First-principles data

trigonal MoWS2Se2 (P3m1), uniaxial [11-20] strain of -1% by GFN1-xTB (tight binding) → hole eff. mass (directional harmonic avg.) 0.678 m0, strain energy per atom 0.923 meV per atom, uniaxial tensile stress (negative in compression) -1.657 GPa
tetragonal Sn2CaBaO6 (P4/mmm) by r2SCAN meta-GGA (remark: doubtful: two programs disagree under PBEsol) → hole eff. mass (directional harmonic avg.) 1.122 m0
InTaCl8 (P2) by r²SCAN+rVV10 (remark: doubtful) → hole eff. mass (directional harmonic avg.) 3.545 m0
spinel Y2CdS4 (Fd-3m), at 1 GPa by DFT (PBEsol) → hole eff. mass (directional harmonic avg.) 0.482 m0
B4 magnesia by r2SCAN meta-GGA → hole eff. mass (directional harmonic avg.) 1.078 m0
CaSrSn2O6 (P4/mmm) by DFT (PBEsol) (remark: doubtful) → hole eff. mass (directional harmonic avg.) 0.990 m0
rhombohedral AgLiH2 (R-3m) by DFT (PBE) → hole eff. mass (directional harmonic avg.) 0.040 m0
monoclinic Al2B3N5 (C2), under biaxial strain of +3% in the (001) plane by DFT (PBEsol) → hole eff. mass (directional harmonic avg.) 0.658 m0, strain energy per atom 22.77 meV per atom, ⟨σ∥⟩ (tension positive) 15.88 GPa
trigonal TiSi3O8 (P3m1), under biaxial strain of +4.5% in the (10-10) plane by DFT-LDA → hole eff. mass (directional harmonic avg.) 1.379 m0
wurtzite GaAs (P63mc), -2.25% uniaxial strain along [11-20] by DFT-LDA → hole eff. mass (directional harmonic avg.) 0.075 m0, strain energy per atom 4.423 meV per atom, uniaxial tensile stress (negative in compression) -2.835 GPa [experimental value: unstrained GaAs (F-43m): hole mass = 0.5 m_e (298 K)]
rhombohedral YKS2 (R-3m), +1.5% strain along the [11-20] axis, no transverse cell relaxation by DFT (PBEsol) → hole eff. mass (directional harmonic avg.) 0.544 m0, strain energy per atom 1.552 meV per atom, uniaxial tensile stress (negative in compression) 1.392 GPa
PbHg3Se2Te2 (Cm) by PW91 → hole eff. mass (directional harmonic avg.) 0.678 m0
delafossite CuInO2 (R-3m) by PBE+D3(BJ) (remark: doubtful) → hole eff. mass (directional harmonic avg.) 3.413 m0
rhombohedral Mg3Cd2Se3Te2 (R3m) by TPSS → hole eff. mass (directional harmonic avg.) 0.349 m0
cubic SnTiSrBaO6 (F-43m) by DFT (PBEsol) (remark: doubtful) → hole eff. mass (directional harmonic avg.) 1.062 m0
trigonal AlInP2 (P3m1) by DFT (PBE) → hole eff. mass (directional harmonic avg.) 0.290 m0